DFT results

- a-SiO2 with a surface OH coverage of 4.1 per nm², reaction [C4H12NSi]* + Ru(PhEt)(Et-chd) → [C4H12NSi]Ru(PhEt)* + Et-chd (Ru(PhEt)(Et-chd) = (1-ethyl-1,4-cyclohexadiene)(ethylbenzene)ruthenium) at a full inhibitor layer of bis(dimethylamino)dimethylsilane (bound by SiMe2(NMe2)2 + H* → SiC4H12N* + C2H7N; 2.1 per nm²), less one molecule per cell,, in-plane cell area 1.45 nm², pressure of the gas 10 Pa: transition-state theory on HSE06-D3(BJ)//r2SCAN+rVV10 (remark: not checked against measurements; a spectator ligand has slipped on or left its metal; from a constrained structure, not a true saddle; one patch of a glass that a learned potential made; the reference layer relaxed to a lower form; the slab has a lower form; the true top may be higher; with estimated vibrations) log10 of the rate constant of the reaction from the adsorbed state in s⁻¹ (250 °C) -23.1